Simulation summary

V2Ru2Ga (space group Cmcm), (110) surface, 5.9 Å film by OFR2 => WF 3.85 eV
MnPt$_{3}$O$_{8}$, 2D form by DFT-r2SCAN => ionization potential 7.47 eV
(100)-oriented MgPt$_{2}$Ni surface (space group I4/mmm, No. 139), film thickness 7.8 Å by r2SCAN+rVV10 => DOS within ~0.2 eV of E$_{F}$ 0.592 states/eV per atom, max. atomic spin moment m$_{s}$ 1.125 μB
niobium trisulphide-I (space group P$\bar{1}$, No. 2), cadmium incorporated on the niobium sublattice (site 1 of 2), 1 of 8 replaced by HSE06+D3(BJ) (remark: doubtful: it includes the strain energy of another functional's geometry) => ΔE$_{sub}$ 3.98 eV